At the r²SCAN level, a (001)-oriented surface of gadolinium zirconium oxide Gd2ZrO5 (Cmcm, #63) (terminated by Gd over O) shows a moment within spheres of topmost atoms (Gd) of 6.76 μB.
According to r2SCAN+rVV10, a self-trapped electron polaron in cesium rubidium bromide Cs2Rb3Br5 (C2/m, #12) (remark: no self-trapped carrier was found) has a trapping energy of 0.00 eV.